Simulation summary

We ran VASP (PBEsol) on Nb Σ3(111) with two B and found that its segregation energy is -1.23 eV per solute, its embrittling potency is -0.537 eV per solute and its boundary expansion is 0.537 Å.